DFT results

Calculations on a CaTe(100)/PbPo(100) stack with r2SCAN+rVV10 with HSE06 band edges yield a barrier height for holes going from the film to the substrate of -0.763 eV and a barrier height for electrons going from the substrate to the film of 1.12 eV.

Calculations on P4/nmm BiOCl(001) on Pnma InSbS3(001) with r2SCAN+rVV10 with HSE06 band edges yield a barrier height for holes going from the film to the substrate of -1.74 eV and a barrier height for electrons going from the substrate to the film of -0.526 eV.

Calculations on P-4m2 InGaP2(100) [zincblende (110)] on P63/mmc InGaO3(11-20) with r2SCAN+rVV10 with HSE06 band edges yield a barrier height for holes going from the film to the substrate of 2.54 eV and a barrier height for electrons going from the substrate to the film of 1.03 eV.

With r2SCAN+rVV10 with HSE06 band edges, we obtain for a Cu₂GeSe₃(010)/AlGaAs₂(100) [zincblende (110)] stack a barrier height for holes going from the film to the substrate of 0.448 eV and a barrier height for electrons going from the substrate to the film of -0.819 eV.

Calculations on Pm-3m CsHgF3(100) on R-3m BaNiF6(11-20) with r2SCAN+rVV10 with HSE06 band edges yield a barrier height for holes going from the film to the substrate of 2.73 eV and a barrier height for electrons going from the substrate to the film of 1.08 eV.

With r2SCAN+rVV10 with HSE06 band edges, we obtain for a GaAs(110)/Pb₂O₃(100) stack a barrier height for holes going from the film to the substrate of 0.780 eV and a barrier height for electrons going from the substrate to the film of 0.0984 eV.

Calculations on an YCuO₂(11-22)/AgAlSe₂(101) stack with r2SCAN+rVV10 with HSE06 band edges yield a barrier height for holes going from the film to the substrate of -0.387 eV and a barrier height for electrons going from the substrate to the film of 1.23 eV.

Calculations on R-3m Th3N4(01-15) on P63mc CdSe(10-10) with r2SCAN+rVV10 with HSE06 band edges yield a barrier height for holes going from the film to the substrate of 1.09 eV and a barrier height for electrons going from the substrate to the film of 1.87 eV.

Calculations on a Rb₂TeCl₆(100)/AgTaF₆(001) stack with r2SCAN+rVV10 with HSE06 band edges yield a barrier height for holes going from the film to the substrate of 1.67 eV and a barrier height for electrons going from the substrate to the film of -0.452 eV.

With r2SCAN+rVV10 with HSE06 band edges, we obtain for a Ca₄Bi₂O(001)/ZrSe₂(0001) stack a barrier height for holes going from the film to the substrate of 1.22 eV and a barrier height for electrons going from the substrate to the film of 1.30 eV.

With r2SCAN+rVV10 with HSE06 band edges, we obtain for a BeO(11-20)/InSb(110) stack a barrier height for holes going from the film to the substrate of -4.01 eV and a barrier height for electrons going from the substrate to the film of 5.49 eV.

Calculations on a t-ZrO₂(100)/RuTe₂(110) stack with r2SCAN+rVV10 with HSE06 band edges yield a barrier height for holes going from the film to the substrate of -2.45 eV and a barrier height for electrons going from the substrate to the film of 2.54 eV.

Calculations on a Ba₃P₂O₈(0001)/ScAl₃N₄(010) [wurtzite (11-20)] stack with r2SCAN+rVV10 with HSE06 band edges yield a barrier height for holes going from the film to the substrate of -1.38 eV and a barrier height for electrons going from the substrate to the film of 0.638 eV.

With r2SCAN+rVV10 with HSE06 band edges, we obtain for an InP(110)/Ba₂ZnO₃(010) stack a barrier height for holes going from the film to the substrate of 0.197 eV and a barrier height for electrons going from the substrate to the film of -2.89 eV.

With r2SCAN+rVV10 with HSE06 band edges, we obtain for a Ca₃VN₃(010)/B(10-11) stack a barrier height for holes going from the film to the substrate of -0.983 eV and a barrier height for electrons going from the substrate to the film of -1.13 eV.

Calculations on an AgTaF₆(001)/Ba₃SiO₅(001) stack with r2SCAN+rVV10 with HSE06 band edges yield a barrier height for holes going from the film to the substrate of -3.45 eV and a barrier height for electrons going from the substrate to the film of -3.19 eV.

With r2SCAN+rVV10 with HSE06 band edges, we obtain for an orthorhombic perovskite BaTiO₃(010)/CdTe(110) stack a barrier height for holes going from the film to the substrate of -2.09 eV and a barrier height for electrons going from the substrate to the film of 0.129 eV.

Calculations on a Gd₂O₃(110)/trigonal Si₃N₄(10-10) stack with r2SCAN+rVV10 with HSE06 band edges (remark: 4f levels left out) yield a barrier height for holes going from the film to the substrate of -1.76 eV and a barrier height for electrons going from the substrate to the film of -2.51 eV.

With r2SCAN+rVV10 with HSE06 band edges, we obtain for a Te(10-10)/OsSb₂(010) stack a barrier height for holes going from the film to the substrate of 0.633 eV and a barrier height for electrons going from the substrate to the film of 0.160 eV.

Calculations on P-3m1 CaCd2As2(0001) on Fd-3m Si(111) with r2SCAN+rVV10 with HSE06 band edges yield a barrier height for holes going from the film to the substrate of 0.247 eV and a barrier height for electrons going from the substrate to the film of 0.0361 eV.

Calculations on a Zn₂SnO₄(101) [spinel (111)]/cubic HfO₂(111) stack with r2SCAN+rVV10 with HSE06 band edges yield a barrier height for holes going from the film to the substrate of 2.33 eV and a barrier height for electrons going from the substrate to the film of -0.291 eV.

With r2SCAN+rVV10 with HSE06 band edges, we obtain for a Cs₂HgO₂(001)/BaHCl(001) stack a barrier height for holes going from the film to the substrate of 1.96 eV and a barrier height for electrons going from the substrate to the film of 0.938 eV.

Calculations on a rhombohedral GeTe(11-20)/B₄C(010) stack with r2SCAN+rVV10 with HSE06 band edges yield a barrier height for holes going from the film to the substrate of 1.61 eV and a barrier height for electrons going from the substrate to the film of -1.47 eV.

With r2SCAN+rVV10 with HSE06 band edges, we obtain for a Li₂AgSb(110)/LaGaO₃(100) stack a barrier height for holes going from the film to the substrate of 4.30 eV and a barrier height for electrons going from the substrate to the film of -0.541 eV.

Calculations on a tetragonal BaTiO₃(110)/LaTaO₄(100) stack with r2SCAN+rVV10 with HSE06 band edges yield a barrier height for holes going from the film to the substrate of 0.358 eV and a barrier height for electrons going from the substrate to the film of -1.36 eV.

Calculations on a Cu₂HgGeS₄(001)/Si(110) stack, fit 2 with r2SCAN+rVV10 with HSE06 band edges yield a barrier height for holes going from the film to the substrate of -0.286 eV and a barrier height for electrons going from the substrate to the film of -0.319 eV.

Calculations on a hexagonal Si₃N₄(10-10)/PbS(100) stack with r2SCAN+rVV10 with HSE06 band edges yield a barrier height for holes going from the film to the substrate of -2.36 eV and a barrier height for electrons going from the substrate to the film of 2.98 eV.

Calculations on F-43m SiGe(110) on Fm-3m NaCl(110) with r2SCAN+rVV10 with HSE06 band edges yield a barrier height for holes going from the film to the substrate of 4.59 eV and a barrier height for electrons going from the substrate to the film of -1.08 eV.

Measurements on the interface of InSb with CdTe find a valence band offset of 0.87 eV (InSb's edge is the higher). With r2SCAN+rVV10 with HSE06 band edges, we obtain for an InSb(110)/CdTe(110) stack a barrier height for holes going from the film to the substrate of 0.735 eV and a barrier height for electrons going from the substrate to the film of -0.467 eV.

With r2SCAN+rVV10 with HSE06 band edges, we obtain for Pmn21 Ag3PSe4(010) on F-43m GaAs(111)B a barrier height for holes going from the film to the substrate of -0.310 eV and a barrier height for electrons going from the substrate to the film of -0.288 eV.

Calculations on a SrGeTeO₆(11-20)/CaMg₂N₂(0001) stack, fit 2 with r2SCAN+rVV10 with HSE06 band edges yield a barrier height for holes going from the film to the substrate of -2.34 eV and a barrier height for electrons going from the substrate to the film of -0.396 eV.

Calculations on Pnma SrIn2O4(100) on F-43m BP(111)B, fit 2 with r2SCAN+rVV10 with HSE06 band edges yield a barrier height for holes going from the film to the substrate of -3.44 eV and a barrier height for electrons going from the substrate to the film of -1.90 eV.